Calculated properties

single gas-phase pair of neutral Cr and Bi atoms, lowest state found, referenced to the free atoms; scalar-relativistic Hartree-Fock (remark: not checked against measurements; lacks spin-orbit coupling, which matters here); interaction energy (1.1 Å apart) 141.0 eV; interaction energy (1.2 Å apart) 95.52 eV; interaction energy (1.3 Å apart) 64.39 eV; interaction energy (1.4 Å apart) 43.78 eV; interaction energy (1.5 Å apart) 29.93 eV; interaction energy (1.6 Å apart) 20.69 eV
bixbyite indium sesquioxide (Ia-3, No. 206), Li on the In site, charge 0, on the In site with 6 O at 2.13 to 2.23 Å, atom: Li with 6 O at 2.10 to 2.24 Å, part of the defect; HSE06 ΔSCF on r2SCAN geometries (remark: such values missed their lab check, which had only other elements); core-level Li 1s binding-energy shift (relative to Li on In's site at charge -2) 0.56 eV
indium gallium zinc oxide (R3m, No. 160), Au on the Zn site, ordered cell, q = +1, no phonon-electron scattering, n_def = 1e20 cm⁻³, isotropic average; PBEsol (partly with r2SCAN force constants) + T-matrix and Boltzmann transport (remark: the same calculation in r2SCAN missed its lab check on dopants that give free carriers; the defect's scattering is probably a little low; the real, disordered material conducts heat much less well; probably a little high, from the phonon mesh); reduction of the lattice thermal conductivity at 300 K 29 %; added thermal resistivity at 300 K 18 m K/kW
single Nb atom on freestanding 1H-MoSe2 monolayer with two adjacent Se column vacancies (four Se atoms missing), at the global energy minimum; r2SCAN+rVV10; distance from the sheet's mid-plane 0.20 Å; Bader charge of Nb 1.21 e; Hirshfeld moment of Nb 0.02 μB; net spin moment 1 μB; shortest Nb-Mo distance 2.48 Å; shortest Nb-Se distance 2.58 Å
a-In–Ga–Zn–O with cation ratio In:Ga:Zn = 3:1:2, Zn atom (bonded to 4 O; 3.98 Å from the defect) at an O vacancy (charge +2; the missing O was bonded to 1 In, 1 Ga and 2 Zn; nearest metals Zn at 2.0 Å, Zn at 2.3 Å, In at 2.6 Å, Ga at 2.6 Å and In at 3.3 Å); r2SCAN (remark: such values missed their lab check; a learned potential made the glass); quadrupole coupling C_Q of ⁶⁷Zn 19.3 MHz; field-gradient asymmetry η 0.61
a-In–Ga–Zn–O with cation ratio In:Ga:Zn = 2:1:1, In atom (bonded to 5 O; 2.52 Å from the defect) at interstitial H (charge -1; as a hydroxyl; nearest metals In at 2.5 Å, Zn at 2.6 Å, Ga at 2.6 Å, In at 2.6 Å and In at 3.0 Å); r2SCAN (remark: such values missed their lab check, which had only other elements; a learned potential made the glass; it may ionize in a larger cell; metals trap two of the electrons, and in HSE06 such forms are almost never as stable as charge +1; includes a lasting rearrangement of the glass; the sign means little, as η is near 1); quadrupole coupling C_Q of ¹¹⁵In 123 MHz; field-gradient asymmetry η 0.94
a-In–Ga–Zn–O with cation ratio In:Ga:Zn = 1:3:6, O atom (neighbours Zn at 1.88 Å (which has 3 O), Zn at 1.97 Å (4 O), Zn at 1.99 Å (4 O), In at 2.25 Å (6 O); 3.62 Å from the defect) at an O vacancy holding one H (charge -1; as H on metal; the missing O was bonded to 1 In and 2 Zn; nearest metals Zn at 1.8 Å, In at 2.1 Å, Zn at 2.8 Å, Zn at 2.8 Å and Zn at 3.0 Å); r2SCAN (remark: such values missed their lab check; a learned potential made the glass; it may ionize in a larger cell; metals trap two of the electrons, and in HSE06 such forms are almost never as stable as charge +1); quadrupole coupling C_Q of ¹⁷O -1.61 MHz; field-gradient asymmetry η 0.88
Si dangling bond with one Ge, one O and one Si neighbour near the interface of HfO2/SiO2 on (001)-oriented Si0.75Ge0.25 strained to Si, 0.6 Å into the Si0.75Ge0.25 from interface 1, the upper (001) face of Si0.75Ge0.25 against SiO2, total charge +1, reaction: Si-H + H in a bond of the channel → bare Si + H2; HSE06 (remark: one path at one site in one model; this method missed its lab check); forward barrier 0.85 eV; reverse barrier 0.76 eV; reaction energy (final less initial state) 0.10 eV
gas-phase reaction e + SiHCl → SiH + Cl⁺ + 2e; PBE0-D3(BJ)//ωB97X-D3(BJ) (remark: not checked against measurements); thermochemical threshold energy at 0 K 17.36 eV
pristine Ru(0001), reaction [C2H3O2]* + HfCp(OMe)3 → OMe* + [C2H3O2]Hf(C5H5)(OMe)2* (HfCp(OMe)3 = (cyclopentadienyl)trimethoxohafnium) at a full inhibitor layer of acetic acid (bound by AcOH → C2H3O2* + ½ H2; 7.6 per nm²), less one molecule per cell,, cell footprint 1.57 nm², gas pressure set to 10 Pa; transition-state theory on rev-vdW-DF2//r2SCAN+rVV10 (remark: not checked against measurements; from a constrained structure, not a true saddle; with estimated vibrations); log10 of the rate constant of the reaction from the adsorbed state in s⁻¹ (250 °C) -0.9
single gas-phase pair of neutral Li and Ta atoms, lowest electronic state found, unrestricted calculation; scalar-relativistic r2SCAN; net number of unpaired spins (1 Å apart) 0.00; net number of unpaired spins (1.1 Å apart) 0.00; net number of unpaired spins (1.2 Å apart) 0.00; net number of unpaired spins (1.3 Å apart) 0.00; net number of unpaired spins (1.4 Å apart) 0.00; net number of unpaired spins (1.5 Å apart) 0.00
a-HfF4, reaction Hf(C2H5)2* + F* + Zn(C2H5)2(g) → Hf(C2H5)3* + ZnF(C2H5)(g) at a top Hf atom (originally bonded to 6 F), 1.39 nm² slab cell; HSE06-D3(BJ)//r2SCAN+rVV10 (remark: not checked against measurements; one site of one small amorphous model); reaction energy of the ligand's uptake 1.69 eV
Si substituting for Al at the coincidence interface of NiAl(110) with Si-terminated 3C-SiC(111), area per solute 1.16 nm², supercell with 10:14 surface cells, rotation angle 10.9°, in-plane strains in SiC of 1.4% and -0.6%; r2SCAN (remark: this method missed its lab check; an idealized interface, with no sites tried inside the SiC; includes a transfer of charge that parted faces wouldn't have); Rice-Wang change in the work of separation per solute atom (negative if embrittling) (solute on the SiC fracture surface) 1.70 eV; change in the work of separation per area (solute on the SiC fracture surface) 0.23 J/m²
amorphous In-Ga oxide (In:Ga = 1:1), Ga atom (bonded to 5 O; 3.26 Å from the defect) at an O vacancy (charge 0; the missing O was bonded to 2 In and 1 Ga; nearest metals In at 1.8 Å, In at 2.3 Å, Ga at 3.0 Å, Ga at 3.1 Å and Ga at 3.3 Å); HSE06 on r2SCAN geometries (remark: such values missed their lab check; a learned potential made the glass); quadrupole coupling C_Q of ⁷¹Ga 19.8 MHz
Br on N's site in free-standing monolayer h-BN; dielectric-dependent range-separated hybrid r2SCAN (remark: such values missed their lab check); transition level above valence band (+2/+1) 0.79 eV; transition level relative to the vacuum level (+2/+1) -7.06 eV; transition level above valence band (+1/0) 1.46 eV; transition level relative to the vacuum level (+1/0) -6.38 eV; transition level above valence band (0/-1) 6.62 eV; transition level relative to the vacuum level (0/-1) -1.23 eV
wet chemical oxidation of the Si-Ge bond in SiGe (cluster model Si(GeH3)2(OH)-GeH3) by aqueous H2O2, explicit solvation by 3 extra waters, 1 molar etchant, oxidation in more than one elementary step; LC-ωPBE-D3(BJ)/SMD//B3LYP-D4 (remark: this method missed its lab check; ωB97M-V's barriers for Ge and SiGe are far above those from measured etch rates); Gibbs energy barrier at 25 °C (largest rise from the reactants or any minimum reached first) 110.1 kJ/mol; log10 of the Eyring rate per bond in s⁻¹ (25 °C, 1 mol/L of etchant) -6.5
Hf(N(CH3)2)4 → Hf(N(CH3)2)3 + N(CH3)2 (all species adsorbed, HfN(100), Hf/N termination); optB88-vdW//rev-vdW-DF2 (remark: the same calculation in rev-vdW-DF2 missed its lab check; the program warned about an electronic state); activation barrier from the adsorbed reactant 0.63 eV; energy of the transition state relative to the gas-phase reactant -2.85 eV
Si44N62H26 model of a-SiN:H with 20% hydrogen content, reaction Si-H + NH3 → Si-NH2 + H2 of one molecule with one Si-H bond, at one 1.48 Å bond picked as typical, with the attacked Si bonded to H at 1.48, N at 1.71, N at 1.75 and N at 1.75 Å, and the leaving H to 1 Si, in the product; r2SCAN+rVV10 (remark: the glass is a bond-switching model); Bader charge of the attacked Si 3.11 e; Bader charge of the molecule's N -1.67 e
gallium(III) arsenide (F-43m, No. 216), Tl substituting for Ga at the (111) coherent twin boundary, rotation-type twin, total supercell charge 0; HSE06 on r2SCAN geometries (VASP) (remark: not checked against measurements); segregation energy (on the site nearest the fault plane, negative if bound) -0.030 eV
Ga-doped zinc-blende Al0.67Sc0.33N (16.7% of cations replaced), fully relaxed, single Al24Sc16Ga8N48 SQS; PBEsol; lattice constant a 4.553 Å
polar orthorhombic (Pca21) Hf0.5Zr0.5O2 with Al on 6.25% of the cation sites and compensating vacancies on 1.56% of the O sites, (111) film at +2% biaxial strain, one quasi-random Hf15Zr15Al2O63 cell, uniform polarization reversal through the tetragonal structure; r2SCAN+rVV10 (remark: not checked against measurements; the tetragonal structure is distorted); switching barrier 41.0 meV per formula unit; energy of the reversed state relative to the start, with the dopants left in place 37.4 meV per formula unit; spontaneous polarization (half the charge switched along c) 35.8 μC/cm²; spontaneous polarization (normal to the film) 20.4 μC/cm²
a-In-Zn-O (cation ratio In:Zn = 2:1), O atom (bonded to 2 In and 2 Zn; to 3 In and 2 Zn without the defect; 3.24 Å from the defect) at an O vacancy holding one H (charge +1; as H on metal; the missing O was bonded to 3 In; nearest metals In at 1.8 Å, In at 2.1 Å, In at 3.5 Å, In at 3.6 Å and In at 3.6 Å); LAK on r2SCAN geometries (remark: such values missed their lab check; a learned potential made the glass; includes a lasting rearrangement of the glass); quadrupole coupling C_Q of ¹⁷O -2.53 MHz
TiF4 + BH3 → TiHF3 + BH2F (gas-phase ligand exchange); collision-limit rate theory on ωB97M-V//ωB97X-D3(BJ) (remark: not checked against measurements; no saddle was found, and the real rate may be far lower); log10 of an upper bound on the rate constant in cm³ molecule⁻¹ s⁻¹ (100 °C, high-pressure limit) -13.7; log10 of an upper bound on the rate constant in cm³ molecule⁻¹ s⁻¹ (200 °C, high-pressure limit) -12.4; log10 of an upper bound on the rate constant in cm³ molecule⁻¹ s⁻¹ (300 °C, high-pressure limit) -11.6; log10 of an upper bound on the rate constant in cm³ molecule⁻¹ s⁻¹ (400 °C, high-pressure limit) -11.0
gas-phase dissociative electron attachment e⁻ + BH2(OtBu) → BH(OtBu)⁻ + H; r2SCAN-D4//ωB97X-D3(BJ) (remark: not checked against measurements); thermochemical threshold energy at 0 K 4.29 eV
Hf(MeCp)2Me(OMe) adsorbed on bare β-Mo2N(001), coverage 0.69 × 10¹⁴ cm⁻², molecular state; r2SCAN+rVV10 (remark: partly dissociated, with a bond stretched by over 18%; the surface is metastable, as it has a lower form; at best metastable, as a reacted form is lower in r2SCAN+rVV10); deformation energy of the surface 0.86 eV; deformation energy of the adsorbate 5.18 eV; interaction energy of the deformed adsorbate and surface -8.58 eV; nonlocal dispersion term of the adsorption energy -1.46 eV
gaseous CH3OO, name: methylperoxyl radical; CCSD(T)//ωB97X-D3(BJ); adiabatic electron affinity 1.13 eV
a-SiO2 with a surface OH coverage of 4.1 per nm², reaction O-H* + HfCp2Me2 → O-Hf(C5H5)2Me* + CH4 (HfCp2Me2 = bis(cyclopentadienyl)dimethylhafnium) at a full inhibitor layer of butylphosphonic acid (bound by BuPO3H2 + OH* → PC4H10O3* + H2O; 3.4 per nm²), less one molecule per cell,, in-plane cell area 1.45 nm²; ωB97M-V//r2SCAN+rVV10 (remark: not checked against measurements; a spectator ligand has slipped on or left its metal; one patch of a glass that a learned potential made; the slab has a lower form); reaction energy (from the separated reactants to the adsorbed products) -1.02 eV; reaction energy (from the separated reactants to the separated products) -1.30 eV
Al(CH3CH(CH2)CH3)Cl2 adsorbate on RuAl(100) with Al termination; detailed balance with unit sticking on optB88-vdW//rev-vdW-DF2 (remark: the same calculation in rev-vdW-DF2 missed its lab check on binding energies); log10 of the desorption rate constant in s⁻¹ (200 °C) -7.0; log10 of the desorption rate constant in s⁻¹ (300 °C) -2.6; log10 of the desorption rate constant in s⁻¹ (400 °C) 0.4
additional H atom in a-Ta36Si14N50, in one cell, at the most stable site, with nearby atoms Si 1.63, Ta 1.89, N 2.46 Å away; r2SCAN (remark: a learned potential made the glass); Bader charge of H -0.62 e; rough partial volume of H 0.2 Å³; largest displacement of a host atom (one of N) 0.40 Å
atomic Ir adsorbed on Ir(111) precovered with 3.9 O per nm², 1.03 nm² cell; rev-vdW-DF2; shortest bond from adsorbate Ir to surface Ir 2.56 Å
gas-phase dissociative ionization e⁻ + Hf(vinyl)(OMe)3 → Hf(vinyl)(OMe)2⁺ + OCH3 + 2 e⁻; r2SCAN-D4//ωB97X-D3(BJ) (remark: not checked against measurements); thermochemical threshold energy at 0 K 10.78 eV
O-vacancy defect near the Hf0.5Zr0.5O2(100) (orthorhombic)/SiO2 (amorphous) interface, 1.8 Å into the orthorhombic Hf0.5Zr0.5O2 from interface 1, total charge +1, reaction: H in the O vacancy → the vacancy + H on a nearby anion; HISS (remark: one path at one site in one model; not checked against measurements); forward barrier 3.24 eV; reverse barrier 0.41 eV; reaction energy (final less initial state) 2.84 eV